{"formula": "KTa₃O₁₂Te₂", "sg": "Pbcm", "xc": "r2SCAN shifted to the HSE06 gap", "long-wavelength refractive index": 2.04, "high-frequency relative permittivity": 4.18, "n at 589 nm": 2.10, "Δn (long-wavelength limit)": 0.102, "refractive-index anisotropy at 589 nm": 0.113, "Vd": 27}